DFT results

## freestanding (112)-oriented tetragonal ZrO2 (P42/nmc) thin film with a thickness of 8 cation layers, Miller indices referred to a 3.6 × 3.6 × 5.2 Å cell, 3 HF adsorbed per 37 Å² surface cell on each side
r2SCAN+rVV10 results
remark: not checked against measurements; it may have no barrier to the lower form; only metastable
mean bond length in cation layer 1 (counted from the surface, mean of both faces): 2.105 Å
mean bond length in cation layer 2 (counted from the surface, mean of both faces): 2.126 Å
mean bond length in cation layer 3 (counted from the surface, mean of both faces): 2.135 Å
mean bond length in cation layer 4 (counted from the surface, mean of both faces): 2.148 Å

## a free-standing (010) film of 4 cation layers cut from monoclinic (P21/c) Hf0.5Zr0.5O2, Hf and Zr in alternate planes, bare
r2SCAN+rVV10 results
remark: not checked against measurements; the film left that phase as it relaxed, and what it became depends on the search
mean bond length in cation layer 1 (counted from the surface, mean of both faces): 2.082 Å
mean bond length in cation layer 2 (counted from the surface, mean of both faces): 2.136 Å

## a free-standing (001) film of 6 cation layers cut from tetragonal (P42/nmc) HfO2, indexed on a 3.6 × 3.6 × 5.2 Å cell, with 2 × (O added as a peroxide) on each face per 25 Å² cell
r2SCAN+rVV10 results
remark: not checked against measurements; it may have no barrier to the lower form; only metastable
mean bond length in cation layer 1 (counted from the face with the higher vacuum level): 2.092 Å
mean bond length in cation layer 2 (counted from the face with the higher vacuum level): 2.107 Å
mean bond length in cation layer 3 (counted from the face with the higher vacuum level): 2.131 Å
mean bond length in cation layer 4 (counted from the face with the higher vacuum level): 2.138 Å
mean bond length in cation layer 5 (counted from the face with the higher vacuum level): 2.138 Å
mean bond length in cation layer 6 (counted from the face with the higher vacuum level): 2.181 Å

## free-standing (110) film of 3 cation layers cut from zinc blende (F-43m) GaN, indexing cell: 4.5 × 4.5 × 4.5 Å, adsorbates: none
r2SCAN+rVV10 results
remark: not checked against measurements
mean bond length in cation layer 1 (counted from the surface, mean of both faces): 1.876 Å
mean bond length in cation layer 2 (counted from the surface, mean of both faces): 1.958 Å

## a free-standing (01-12) film of 14 cation layers cut from α (corundum, R-3c) Al2O3, indexed on a 4.8 × 4.8 × 13.0 Å cell, bare
r2SCAN+rVV10 results
remark: not checked against measurements
mean bond length in cation layer 1 (counted from the surface, mean of both faces): 1.852 Å
mean bond length in cation layer 2 (counted from the surface, mean of both faces): 1.910 Å
mean bond length in cation layer 3 (counted from the surface, mean of both faces): 1.891 Å
mean bond length in cation layer 4 (counted from the surface, mean of both faces): 1.898 Å
mean bond length in cation layer 5 (counted from the surface, mean of both faces): 1.900 Å
mean bond length in cation layer 6 (counted from the surface, mean of both faces): 1.898 Å

## substrate-free film of 3 cation layers cut parallel to (0001) from a wurtzite-type ZnO crystal (P63mc), 2×2 supercell, 2 OH⁻ adsorbed on the positive surface and as many H⁺ on the negative surface per 36 Å² cell
r2SCAN+rVV10 results
remark: not checked against measurements
mean bond length in cation layer 1 (counted from the polarization's positive face): 2.029 Å
mean bond length in cation layer 2 (counted from the polarization's positive face): 1.975 Å
mean bond length in cation layer 3 (counted from the polarization's positive face): 1.957 Å